Computed values

Mo2Pb3Sb in Fmm2, #42 / LDA (remark: without LO-TO splitting) / highest optical phonon frequency at Γ: 195 1/cm
CaMgZn2Al in I-4m2, #119 / PBEsol / near-Fermi-level density of states (DOS, window half-width ≈ 0.2 eV): 0.495 states/eV per atom
Ag2CuGaF6 in C2/m / PBEsol / lowest optical phonon frequency at Γ (imaginary shown as negative): 38.77 1/cm
MgTiPd2 in Fm-3m, #225 / HSE06 / formation energy from the elements: -0.70 eV per atom
Ti2MoTe6 in C2/m, #12 / rVV10 / formation energy from the elements: -0.41 eV per atom
WZnAl2 in I-4m2, #119 / mBEEF / near-Fermi-level density of states (DOS, window half-width ≈ 0.2 eV): 0.124 states/eV per atom
Rb2HgO2 in I4/mmm, #139, -2% biaxial strain in the (110) plane / PBEsol (remark: without LO-TO splitting) / highest optical phonon frequency at Γ: 630 1/cm
Zr2CoSi2 in C2/m, #12, -2% uniaxial strain along [100] / GAM / near-Fermi-level density of states (DOS, window half-width ≈ 0.2 eV): 0.648 states/eV per atom / strain energy per atom: 5.454 meV/atom / axial stress under uniaxial loading (tensile positive): -5.613 GPa
Cd2TaAlB8 in P6/mmm / r²SCAN+SOC / formation energy from the elements: 0.02 eV per atom
MgCu2SiSeTe3 in Cm, #8, +2.25% biaxial strain in the (001) plane / HISS / volume: 26.7 Å3/atom
NbW3Al4 in Pm / r²SCAN (remark: without LO-TO splitting) / highest optical phonon frequency at Γ: 358 1/cm
Cs2YbCl4 in I4/mmm, #139, at 4.5 GPa / HSE06 (remark: doubtful) / computed band gap E_g: 3.07 eV
HfNb2Mo3 in P4/mmm / PET-OMAD-S (machine-learned potential) / formation energy from the elements: -0.07 eV per atom
FrRuF6 in R-3, #148 / HSE06 / computed band gap E_g: 3.83 eV
InAl5As3Sb3 in P3m1, #156, -1.5% biaxial strain in the (11-20) plane / HSE06 / volume: 26.5 Å3/atom
NiTaF6 in Fm-3m, #225 / r²SCAN / spin polarization around the Fermi energy: 29.68 % / largest on-site spin moment: 1.439 μ_B
Mg6Ti2NbPb3 in C2/m, #12 / r²SCAN+SOC / near-Fermi-level density of states (DOS, window half-width ≈ 0.4 eV): 0.606 states/eV per atom / excess enthalpy over a mechanical mixture of P4/mmm Mg2TiPb and P4/mmm Mg2NbPb: -0.817 meV/atom
Ta2W5 in R-3m, #166 / EAM (force field) / elastic tensor component C44: 120.4 GPa / ν (Hill average): 0.297 / polycrystalline P-wave velocity: 4.858 km/s / transverse acoustic velocity v_T in polycrystalline form: 2.610 km/s / θ_D from elastic constants: 341.7 K
Ta3Mn2 in R-3m / HSE06 / volume: 15.1 Å3/atom
MnBiSbO6 in P312 / PBEsol / magnetization M: 0.34 Bohr magnetons per atom
SiSe2 in I4/mcm, #140 / DSH / computed band gap E_g: 3.21 eV [experiment: SiSe2 (phase not stated): band gap = 2.4 eV]
ZrNbRu2 in Fm-3m, #225 / HISS / near-Fermi-level density of states (DOS, window half-width ≈ 0.2 eV): 0.314 states/eV per atom / Fermi-surface average of v_F: 6.050 10⁵ m/s
ordered Mg0.5Zn0.5O in Pmmn, #59 / HSE06 / computed band gap E_g: 4.19 eV [experiment: Mg0.5Zn0.5O (alloy): band gap = 4.5 eV (film, metastable solid solution)]
Ca3Zn3BiAs2H3 in R3, #146 / PET-OMat-S (machine-learned potential) / bulk modulus K: 46 GPa